We ran r2SCAN+rVV10 with HSE06 band edges on TaC(100) (Fm-3m) on MgF2(110) (P42/mnm) (remark: this method failed a lab check: a barrier's change between two metals on one substrate) and found that its n-type Schottky barrier height is 1.85 eV and its p-type Schottky barrier height is 7.78 eV.

We ran r2SCAN with HSE06 band edges on NiSi/HfSiO4 (remark: a learned potential made the glass; doubtful) and found that its p-type Schottky barrier height is 4.424 eV.

When Re(0001) on TiO2-ended SrTiO3(001) (cubic perovskite structure) is calculated with r2SCAN+rVV10, the equilibrium interface separation d_eq is 1.83 angstrom.

We ran r2SCAN+rVV10 with HSE06 band edges on 1L-MoSSe (Se side down) on a Ti2CCl2 electrode (remark: this method failed a lab check: a barrier's change between two contacts, against spectra) and found that its n-type Schottky barrier height is 1.111 eV and its p-type Schottky barrier height is 0.836 eV.

We ran r2SCAN+rVV10 with HSE06 band edges on the RuAl2(001) (Fddd)/BP(110) (F-43m) interface and found that its VBO (film relative to the substrate) is 1.09 eV and its CBO (film relative to the substrate) is -0.26 eV.

When P63/mmc MoSe2(0001) on Ibam Ba2ZnSb2(011) is calculated with r2SCAN+rVV10, the ideal work of separation (W_sep) is 0.38 J/m², the minimum atom–atom distance between film and substrate is 3.01 angstrom and the potential step due to the interface dipole is 0.71 eV.

When the In2AsP(001)/Tb interface is calculated with r2SCAN with HSE06 band edges (remark: this method failed a lab check: a barrier's change between two contacts on one III–V crystal; this method failed a lab check: a barrier's change between two nitrides or other such compounds on Si or Ge; 4f levels left out), the n-type Schottky barrier height is -0.56 eV and the p-type Schottky barrier height is 1.31 eV.

When the Hf0.6Al0.4O1.8/Ge interface is calculated with dielectric-dependent PBE0 (remark: a learned potential made the glass; this method failed its lab check), the calculated energy gap of the insulator is 6.582 eV.

When the GaN(000-1)/TiNi2Ga interface is calculated with r2SCAN with HSE06 band edges (remark: this method failed its lab check), the n-type Schottky barrier height is 1.13 eV and the p-type Schottky barrier height is 2.02 eV.

We ran r2SCAN+rVV10 with HSE06 band edges on LaZn(111) (Pm-3m) on AlGaN2(010) (Pmc21) [wurtzite (10-10)] (remark: this method failed a lab check: a barrier's change between two metals on one substrate) and found that its n-type Schottky barrier height is 2.02 eV and its p-type Schottky barrier height is 2.37 eV.

We ran r2SCAN+rVV10 with HSE06 band edges on the PrBr3(10-11) (P63/m)/Ba2SnO4(001) (I4/mmm) interface (remark: 4f levels left out) and found that its VBO (film relative to the substrate) is -2.43 eV and its CBO (film relative to the substrate) is -2.54 eV.

When crystalline Nb3Sc/ZrO2, with 2 interfacial O atoms per nm² is calculated with r²SCAN (remark: a learned potential made the glass; this method failed its lab check), the effective gate work function φ_m,eff is 3.750 eV.

When YAs on InAlAs2(001) is calculated with r2SCAN with HSE06 band edges (remark: this method failed a lab check: a barrier's change between two contacts on one III–V crystal; this method failed a lab check: a barrier's change between two nitrides or other such compounds on Si or Ge), the n-type Schottky barrier height is 0.51 eV and the p-type Schottky barrier height is 0.85 eV.

We ran r2SCAN+rVV10 on Ti(10-11) (P63/mmc)/MoS2(0001) (P63/mmc) and found that its minimum atom–atom distance between film and substrate is 2.34 angstrom and its potential step due to the interface dipole is -0.81 eV.

We ran r²SCAN on amorphous Be0.8Hf0.2O1.2 on InGaAs2 (remark: a learned potential made the glass; this method failed its lab check) and found that its volumetric mass density of the gate dielectric is 4.647 g cm⁻³ and its ε_inf (insulator) is 3.065.

When PtIn2(111) (Fm-3m)/Ga2Te5(100) (I4/m) is calculated with r2SCAN+rVV10 (remark: this method failed a lab check: work of separation), the ideal work of separation (W_sep) is 0.79 J/m².